Simulation summary

Task: estimate the ωB97M-V//ωB97X-D3(BJ) result for the gas-phase dissociative electron attachment e⁻ + Ti(NMe2) → Ti + NMe2⁻ (remark: not checked against measurements; a ground state's spin is unsure).
Answer: thermodynamic threshold (T = 0 K) 2.22 eV

Task: estimate the B2GP-PLYP-D3(BJ)//ωB97X-D3(BJ) result for the gas-phase dissociative ionization e⁻ + MoCpH(CO) → MoH(CO)⁺ + Cp + 2 e⁻ (remark: not checked against measurements).
Answer: thermodynamic threshold (T = 0 K) 11.45 eV

Q: What does CCSD(T)//ωB97X-D3(BJ) give for the fragmentation of an isolated GaCl(OH2) molecule into GaCl⁻ and H2O upon electron attachment (remark: not checked against measurements)?
A: The thermodynamic threshold (T = 0 K) is 0.08 eV.

Task: estimate the CCSD(T)//ωB97X-D3(BJ) result for the gas-phase dissociative ionization e⁻ + ZrMeCl3 → ZrCl3⁺ + CH3 + 2 e⁻ (remark: not checked against measurements).
Answer: thermodynamic threshold (T = 0 K) 10.88 eV

Task: estimate the r²SCAN-D4//ωB97X-D3(BJ) result for the gas-phase dissociative electron attachment e⁻ + MoH2F2 → MoHF2 + H⁻ (remark: not checked against measurements; a ground state's spin is unsure).
Answer: thermodynamic threshold (T = 0 K) 1.97 eV

Task: estimate the B2GP-PLYP-D3(BJ)//ωB97X-D3(BJ) result for the gas-phase dissociative ionization e⁻ + InMe2(dmae) → InMe2 + dmae⁺ (rearranged) + 2 e⁻ (dmae: 2-dimethylaminoethoxo) (remark: not checked against measurements).
Answer: thermodynamic threshold (T = 0 K) 8.94 eV

Q: What does PBE0-D3(BJ)//ωB97X-D3(BJ) give for the gas-phase dissociative ionization e⁻ + InCl(NMe2)2 → InCl(NMe2)⁺ (as loosely held pieces) + NMe2 + 2 e⁻ (remark: not checked against measurements)?
A: The thermodynamic threshold (T = 0 K) is 7.44 eV.

Q: What does CCSD(T)//ωB97X-D3(BJ) give for the gas-phase ion-pair formation e⁻ + ZnMe(O2CH) → Zn(O2CH)⁻ (rearranged) + CH3⁺ + e⁻ (remark: not checked against measurements)?
A: The thermodynamic threshold (T = 0 K) is 11.12 eV.

Q: What does PBE0-D3(BJ)//ωB97X-D3(BJ) give for the gas-phase ion-pair formation e⁻ + BH2(SiH3) → BH2⁺ + SiH3⁻ + e⁻ (remark: not checked against measurements)?
A: The thermodynamic threshold (T = 0 K) is 10.67 eV.

Q: What does CCSD(T)//ωB97X-D3(BJ) give for the reaction SbHBr2(g) + e⁻ → SbBr2⁺(g) + H⁻(g) + e⁻ (remark: not checked against measurements)?
A: The thermodynamic threshold (T = 0 K) is 9.93 eV.

Task: estimate the B2GP-PLYP-D3(BJ)//ωB97X-D3(BJ) result for the gas-phase electron-impact dissociative ionization AcOH + e⁻ → CH2C(O)OH⁺ (rearranged) + H + 2e⁻ (parent molecule: acetic acid) (remark: this method's mean absolute error is over its lab check's limit).
Answer: thermodynamic threshold (T = 0 K) 12.27 eV

Q: What does r²SCAN-D4//ωB97X-D3(BJ) give for the gas-phase ion-pair formation e⁻ + RhCp(PMe3) → RhCp⁻ + PMe3⁺ + e⁻ (remark: not checked against measurements; a ground state's spin is unsure)?
A: The thermodynamic threshold (T = 0 K) is 8.96 eV.